Calculations on the (100) face of tetragonal molybdenum boride MoB (space group I4_1/amd) (6.2 Å film) with HSE12s yield a calculated band-gap energy of 0.0 eV. When bulk MoB (α, I41/amd) is measured, the band gap is 0 eV (metallic, no gap).
Calculations on orthorhombic barium strontium magnesium silicide Ba2SrMgSi2 (space group Pmc2_1) with revPBE0 yield a calculated band-gap energy of 1.2 eV.
With TASK, we obtain for the (100) face of tetragonal palladium gold telluride Pd5Au2Te (space group I4/mmm) (10.2 Å film) a calculated band-gap energy of 0.0 eV.
Calculations on tetragonal Sr2Zn3As2O2 (space group I4/mmm) with hybrid DFT (HSE06) yield a calculated band-gap energy of 1.6 eV.
Calculations on the (110) face of cubic CaPtPdIn intermetallic (space group F-43m) (4.7 Å film) with hybrid DFT (HSE06) yield a calculated band-gap energy of 0.0 eV.
With hybrid DFT (HSE06), we obtain for B1 GaP a calculated band-gap energy of 0.0 eV. As measured, GaP (F-43m) has a band gap of 2.25 eV (p-type).
With DFT (r2SCAN), we obtain for tetragonal ordered Sr2NiPt3Si3.5Ge0.5 (space group I-42m) a calculated band-gap energy of 0.0 eV.
Calculations on the (11-20) face of trigonal strontium osmium oxide SrOs2O6 (space group P-31m) (10.6 Å film) with DFT (r2SCAN) (remark: doubtful: the gap is so narrow that the bands may be crossed or inverted) yield a calculated band-gap energy of 0.1 eV.
With HSE03, we obtain for the (110) surface of CaYRh2 (space group P4/mmm) (4.8 Å film) a calculated band-gap energy of 0.0 eV.
Calculations on tetragonal V3Ag2 intermetallic (space group I4/mmm) with HISS yield a calculated band-gap energy of 0.0 eV.
With v2-sregTM, we obtain for monoclinic zirconium molybdenum telluride ZrMoTe4 (space group Cm) a calculated band-gap energy of 0.0 eV.
With hybrid DFT (HSE06), we obtain for cubic Rh2NiAl intermetallic (space group Fm-3m) a calculated band-gap energy of 0.0 eV.
Calculations on the (001) face of orthorhombic Sr2SiO4 (space group Fddd) (16.1 Å film) with HISS yield a calculated band-gap energy of 5.8 eV.
Calculations on the (010) face of monoclinic Cu2SiSe3 (space group Cc) (17.4 Å film) with TASK yield a calculated band-gap energy of 0.7 eV.
With DFT (LDA), we obtain for the (001) surface of NbW6Mo5 (space group Immm) (6.7 Å film) a calculated band-gap energy of 0.0 eV.
Calculations on a slab model of the (100) surface of iridium boride IrB (about 8 Å thick, with Rh for the outermost Ir) with HSE03 yield a calculated band-gap energy of 0.0 eV.
With hybrid DFT (HSE06), we obtain for monoclinic Mg3Rh2Zn4 intermetallic (space group C2/m) a calculated band-gap energy of 0.0 eV.
With DFT (PBEsol), we obtain for orthorhombic Sr2Cu3S2O3 (space group Imm2) a calculated band-gap energy of 0.0 eV.
With HISS, we obtain for the (11-20) surface of Mn4AlSnC2 (space group P-6m2) (7.3 Å film) (remark: not the ground state) a calculated band-gap energy of 0.0 eV.
With hybrid DFT (HSE06), we obtain for tetragonal CoMg2In2 intermetallic (space group P4/mmm) a calculated band-gap energy of 0.0 eV.
With r²SCAN+rVV10, we obtain for a sheet of MoTe2 (space group P-6m2) (4 layers) a calculated band-gap energy of 1.1 eV. Measurements on MoTe2 (P63/mmc) find an optical gap of 1.1 eV (monolayer, direct).
Calculations on the (11-20) surface of Ru3Co2Ni (space group P3m1) (3.9 Å film) with DFT (r2SCAN) yield a calculated band-gap energy of 0.0 eV.
Calculations on the (100) face of orthorhombic ordered Si0.5Ge0.25Sn0.25 (space group Ama2) (10.0 Å film, hydrogen-capped) with sX-LDA yield a calculated band-gap energy of 1.0 eV.
Calculations on the (100) surface of RaBe2P2 (space group I4/mmm) (5.6 Å film) with DFT (r2SCAN) yield a calculated band-gap energy of 0.3 eV.